Calculated properties

When a single V adatom on monolayer WS2 is calculated with r2SCAN+rVV10, the distance to the closest S atom at the transition state for the easiest surface hop is 2.37 Å, the height h at the TS of the most favorable hop, above the top atom of the clean surface is 1.69 Å, the QTAIM (Bader) charge at the saddle point of the lowest-barrier hop is 0.72 e and the adatom local spin magnetic moment, magnitude, by Hirshfeld analysis at the saddle of the minimum-barrier hop is 3.77 μ_B. We ran r2SCAN+rVV10 on a single Nb adatom on monolayer 1T-HfS2 (remark: may depend on the cell and k-mesh) and found that its distance to the closest S atom at the transition state for the easiest surface hop is 2.35 Å, its height h at the TS of the most favorable hop, above the top atom of the clean surface is 0.96 Å, its QTAIM (Bader) charge at the saddle point of the lowest-barrier hop is 1.09 e and its adatom local spin magnetic moment, magnitude, by Hirshfeld analysis at the saddle of the minimum-barrier hop is 1.48 μ_B. We ran r2SCAN+rVV10 on Ag on 1L 1T-PtS2 (one adsorbed atom) (remark: may depend on the cell and k-mesh) and found that its distance to the closest S atom at the transition state for the easiest surface hop is 2.55 Å, its height h at the TS of the most favorable hop, above the top atom of the clean surface is 1.79 Å, its QTAIM (Bader) charge at the saddle point of the lowest-barrier hop is 0.42 e and its adatom local spin magnetic moment, magnitude, by Hirshfeld analysis at the saddle of the minimum-barrier hop is 0.12 μ_B.